Calculated properties

Q: What does BLYP give for Hg substituting for Al in TiAuAl [F-43m] (1 in 8) (remark: doubtful: the moment doesn't fit the electron count, so bands are partly filled on this k-mesh)?
A: The M_tot per cell is 0.735 μ_B and the maximum local spin moment is 0.183 μ_B.

Q: What does DFT (PBEsol) give for a neutral Ca vacancy in CaPdO3 [Cmcm] (30-atom cell)?
A: The M_tot per cell is 2 μ_B and the maximum local spin moment is 0.249 μ_B.

Task: estimate the HSE06+D3(BJ) result for Bi at the Se position (Bi_{Se}) (next to 3 Zr) in HfZrS2Se2 [P2/m] (substitution level 1/8) (remark: doubtful).
Answer: M_tot per cell 0.500 μ_B and maximum local spin moment 0.136 μ_B

Task: estimate the PBE0 result for a neutral P vacancy (V_{P}) (next to 3 Ga and 1 In) in InGaP2 [P3m1] (simulation box of 36 atoms) (remark: doubtful).
Answer: M_tot per cell 1 μ_B